Simulation summary

- InGaTe2 (R3m): DFT (r2SCAN) calculated Kane energy of the transition across the least direct gap 1.98 eV
- CdInBr3 (Pnma): r2SCAN+rVV10 calculated Kane energy of the transition across the least direct gap 0.09 eV